Formula	Space group	Case	Theory	Remark	Result	experiment
monoclinic Sn2Ge2S3Se	Cm, No. 8	(001) biaxial strain, ε = +2%	PET-OMat-S (machine-learned potential)	-	mean atomic volume 25 Å³ per atom	-
monoclinic Ag2Rb3KSb2	Pm, No. 6	-	DFT (r2SCAN)	-	mean atomic volume 37 Å³ per atom	-
SrCO3	R3m	-	DFT (PBEsol)	-	low-frequency dielectric constant 9	SrCO3 (phase not stated): static permittivity = 8.85 (291 K, at 0.2 MHz)
cubic AlGa3P4	P-43m, No. 215	-	SevenNet-0+D3(BJ) (machine-learned potential)	-	mean atomic volume 20 Å³ per atom	-
orthorhombic Sr4AsP	Cmcm, No. 63	-	OFR2	-	mean atomic volume 31 Å³ per atom	-
Sn2TaSe4Te2	P3m1	-	rVV10	-	lowest zone-center optical phonon frequency (negative if imaginary) 14.97 1/cm	-
tetragonal MgBaO2	P4/nmm, No. 129	-	MACE-MPA-0+D3(BJ) (machine-learned potential)	doubtful: the cell is unstable against strain in DFT	C11 86.99 GPa; C12 170.7 GPa; C13 35.86 GPa; C33 152.1 GPa; C44 35.88 GPa	-
trigonal Pb2BaTe3	P-3m1, No. 164	-	hybrid DFT (HSE06)	-	crystallographic density D_x 6.883 g/cm^3; average nearest-neighbor distance ⟨d_NN⟩ 3.323 Å; lattice constant a 4.733 Å; unit-cell edge length c 11.62 Å; Pb-site bond length averaged over the 6 nearest neighbours 3.294 Å	-
orthorhombic AlSc2N3	Immm, No. 71	-1.5% [001] uniaxial strain	DFT (PBEsol)	-	energy difference ΔE with respect to the unstrained lattice 3.266 meV/atom; σ (uniaxial, tension positive) -6.640 GPa	-
triclinic Mo2W	P-1, No. 2	+3% (010) biaxial strain, out-of-plane dimension fixed	DFT (PBEsol)	without LO-TO splitting	highest optical phonon frequency at Γ 236 1/cm	-
tetragonal SnCu2Ti	I4/mmm, No. 139	-	hybrid DFT (HSE06)	-	calculated band gap E_g 0.0 eV	-
L12 trinickel aluminide	-	(110) biaxial strain, ε = +2.4%	SOGGA	-	lowest zone-center optical phonon frequency (negative if imaginary) 201.1 1/cm	-